Simulation summary

h-boron nitride (space group P6_3/mmc, #194), Va_{N}-B_{N} complex, at the measured lattice, charge 0, spin 1/2, about Cs symmetry, nucleus: B with 1 N at 1.49 Å and 1 B at 1.63 Å, 1.63 Å from the atom with the most spin by HSE06 (remark: in a test radical the isotropic part was over 25% off the all-electron value) → principal ¹¹B hyperfine coupling constant of smallest magnitude 0.44 MHz, intermediate-magnitude principal value of the ¹¹B hyperfine tensor -2.15 MHz, largest-magnitude principal value of the ¹¹B hyperfine tensor 36.2 MHz, part of the ¹¹B hyperfine constant a_iso due to core-electron spin polarization -15.6 MHz
zinc-blende GaAs (space group F-43m), B on Ga's site next to a vacancy of As, charge 0, spin 1/2, about Cs symmetry, nucleus: B with 3 As at 2.06 to 2.07 Å, part of the defect and with the most spin by HSE06 (remark: this charge is never the stable one; in a test radical the isotropic part was over 25% off the all-electron value) → principal ¹¹B hyperfine coupling constant of smallest magnitude 91.4 MHz, intermediate-magnitude principal value of the ¹¹B hyperfine tensor 91.4 MHz, largest-magnitude principal value of the ¹¹B hyperfine tensor 185 MHz, part of the ¹¹B hyperfine constant a_iso due to core-electron spin polarization -43.3 MHz
3C-SiC (space group F-43m), B on Si's site next to B on Si's site, 3C polytype, charge -1, spin 1/2, about Cs symmetry, nucleus: B with 4 C at 1.67 to 1.79 Å, part of the defect, 1.67 Å from the atom with the most spin by HSE06 (remark: in a test radical the isotropic part was over 25% off the all-electron value) → principal ¹¹B hyperfine coupling constant of smallest magnitude -16.7 MHz, intermediate-magnitude principal value of the ¹¹B hyperfine tensor -20.6 MHz, largest-magnitude principal value of the ¹¹B hyperfine tensor -21.7 MHz, part of the ¹¹B hyperfine constant a_iso due to core-electron spin polarization 1.46 MHz
MgO (magnesia) (space group Fm-3m, #225), N_{O}-B_{Mg} complex, charge -1, spin 1/2, about Cs symmetry, nucleus: B with 1 N at 1.42 Å, 1 O at 1.50 Å and 1 Mg at 2.38 Å, part of the defect and with the most spin by HSE06 (remark: this charge is never the stable one; in a test radical the isotropic part was over 25% off the all-electron value) → principal ¹¹B hyperfine coupling constant of smallest magnitude 734 MHz, intermediate-magnitude principal value of the ¹¹B hyperfine tensor 742 MHz, largest-magnitude principal value of the ¹¹B hyperfine tensor 839 MHz, part of the ¹¹B hyperfine constant a_iso due to core-electron spin polarization -23.1 MHz